First-principles data

Within PBEsol + harmonic transition-state theory on rescaled r2SCAN geometries and vibrations, migration of the iodine interstitial in Al₃Ti (I4/mmm) (stable site: I in place of Al, Al pushed out, fastest path, close to isotropic, 1 bar partial pressure of I2, dilute, no compound forming) (remark: not checked against measurements; the lowest interstitial has a host atom off its site, which may take a high barrier to reach; a lower, broken-up form of the interstitial isn't counted; the small cell strains the saddle, raising its energy; one saddle of the network is mostly a move of host atoms, with an assumed prefactor; a lower path may have been missed; reaching this path from the most stable site may cost more) is found to have a log10 P (permeability in atoms/m/s, T = 100 °C) of -74.6, a log10 P (permeability in atoms/m/s, T = 400 °C) of -33.7 and a log10 P (permeability in atoms/m/s, T = 800 °C) of -14.6. Migration of the phosphorus interstitial in TaSi₂ (P6₂22) (via kick-out of Si by P, along the fastest direction [001], p(P2) = 1 bar, assuming a dilute solution and no compound formation) was studied in PBEsol + harmonic transition-state theory on rescaled r2SCAN geometries and vibrations (remark: not checked against measurements; one saddle of the network is mostly a move of host atoms, with an assumed prefactor), where its log10 P (permeability in atoms/m/s, T = 100 °C) equals -30.3, its log10 P (permeability in atoms/m/s, T = 400 °C) equals -9.2 and its log10 P (permeability in atoms/m/s, T = 800 °C) equals 0.7. Within r2SCAN+rVV10 + harmonic transition-state theory on rescaled r2SCAN geometries and vibrations, migration of the bromine interstitial in RuSi (Pm3̄m) (Br displaces a lattice Si atom and takes its site en route, Br₂ pressure of 1 bar, dilute-solution approximation, compound formation neglected) (remark: not checked against measurements; the small cell strains the interstitial, raising its energy; the small cell strains the saddle, raising its energy; one saddle of the network is mostly a move of host atoms, with an assumed prefactor; the barrier differs much at the rougher settings that chose the path) is found to have a log10 P (permeability in atoms/m/s, T = 100 °C) of -145.1, a log10 P (permeability in atoms/m/s, T = 400 °C) of -72.6 and a log10 P (permeability in atoms/m/s, T = 800 °C) of -38.9. Migration of the chlorine interstitial in CoSi (P2₁3) (exposed to Cl₂ at 1 bar, extrapolated from infinite dilution, ignoring compound formation) was studied in r2SCAN+rVV10 + harmonic transition-state theory on rescaled r2SCAN geometries and vibrations (remark: not checked against measurements; the small cell strains the interstitial, raising its energy; the small cell strains the saddle, raising its energy; one saddle of the network is mostly a move of host atoms, with an assumed prefactor; an unconverged hop may be higher; a lower path may have been missed), where its log10 P (permeability in atoms/m/s, T = 100 °C) equals -112.0, its log10 P (permeability in atoms/m/s, T = 400 °C) equals -54.7 and its log10 P (permeability in atoms/m/s, T = 800 °C) equals -28.1. Migration of the oxygen interstitial in Ta₅N₆ (P6₃/mcm) (parallel to [001] (fastest direction), O₂ pressure of 1 bar, dilute-solution approximation, ignoring compound precipitation) was studied in r2SCAN+rVV10 + harmonic transition-state theory on rescaled r2SCAN geometries and vibrations (remark: not checked against measurements; the real crystal is probably full of vacancies, unlike this ideal one; a lower path may have been missed), where its log10 P (permeability in atoms/m/s, T = 100 °C) equals -17.7, its log10 P (permeability in atoms/m/s, T = 400 °C) equals -1.9 and its log10 P (permeability in atoms/m/s, T = 800 °C) equals 5.5. I migration by the interstitial mechanism in RhAl (Pm-3m) (under 1 bar of I2, as if the solution stayed dilute and no compound formed) was studied in PBEsol + harmonic transition-state theory on rescaled r2SCAN geometries and vibrations (remark: not checked against measurements; the small cell strains the interstitial, raising its energy; the small cell strains the saddle, raising its energy), where its log10 P (permeability in atoms/m/s, T = 100 °C) equals -148.6, its log10 P (permeability in atoms/m/s, T = 400 °C) equals -74.7 and its log10 P (permeability in atoms/m/s, T = 800 °C) equals -40.4. Within r2SCAN+rVV10 + harmonic transition-state theory on rescaled r2SCAN geometries and vibrations, migration of the phosphorus interstitial in WC (P6̄m2) (P on the C site with that C atom displaced, fastest direction, in the (001) plane, 1 bar each of PH₃ and H₂, dilute limit, no compound formation) (remark: not checked against measurements; the small cell strains the interstitial, raising its energy; the small cell strains the saddle, raising its energy; the barrier within one plane is at rougher settings; one saddle of the network is mostly a move of host atoms, with an assumed prefactor; one hop wasn't confirmed by a DFT saddle, so a barrier may be higher) is found to have a log10 P (permeability in atoms/m/s, T = 100 °C) of -86.3, a log10 P (permeability in atoms/m/s, T = 400 °C) of -37.8 and a log10 P (permeability in atoms/m/s, T = 800 °C) of -15.1. Within r2SCAN+rVV10 + harmonic transition-state theory on rescaled r2SCAN geometries and vibrations, migration of the boron interstitial in Ti₂N (P4₂/mnm) (∥ [001] (fastest axis), P_B₂H₆ = P_H₂ = 1 bar, dilute behavior assumed, formation of compound phases excluded) (remark: not checked against measurements; one saddle of the network is mostly a move of host atoms, with an assumed prefactor; beyond the dilute limit, so only a formal value) is found to have a log10 P (permeability in atoms/m/s, T = 100 °C) of 15.0, a log10 P (permeability in atoms/m/s, T = 400 °C) of 20.5 and a log10 P (permeability in atoms/m/s, T = 800 °C) of 23.2. Migration of the bromine interstitial in Al (Fm3̄m) (HBr and H₂ partial pressures of 1 bar each, dilute-solution approximation, compound formation neglected) was studied in PBEsol + harmonic transition-state theory on rescaled r2SCAN geometries and vibrations (remark: not checked against measurements; the small cell strains the interstitial, raising its energy; the small cell strains the saddle, raising its energy; the barrier differs much at the rougher settings that chose the path), where its log10 P (permeability in atoms/m/s, T = 100 °C) equals -47.1, its log10 P (permeability in atoms/m/s, T = 400 °C) equals -18.3 and its log10 P (permeability in atoms/m/s, T = 800 °C) equals -4.8. Migration of the boron interstitial in Ta₄N₅ (I4/m) (∥ [001] (fastest axis), P_B₂H₆ = P_H₂ = 1 bar, dilute behavior assumed, formation of compound phases excluded) was studied in RPBE + harmonic transition-state theory on rescaled r2SCAN geometries and vibrations (remark: not checked against measurements; one hop wasn't confirmed by a DFT saddle, so a barrier may be higher; a lower path may have been missed), where its log10 P (permeability in atoms/m/s, T = 100 °C) equals -40.2, its log10 P (permeability in atoms/m/s, T = 400 °C) equals -9.9 and its log10 P (permeability in atoms/m/s, T = 800 °C) equals 4.2. Migration of the phosphorus interstitial in Pt (Fm3̄m) (PH₃ and H₂ partial pressures of 1 bar each, dilute-solution approximation, compound formation neglected) was studied in RPBE + harmonic transition-state theory on rescaled r2SCAN geometries and vibrations (remark: not checked against measurements; run without spin, though r2SCAN would give the crystal moments; the small cell strains the saddle, raising its energy), where its log10 P (permeability in atoms/m/s, T = 100 °C) equals 2.3 and its log10 P (permeability in atoms/m/s, T = 400 °C) equals 11.5.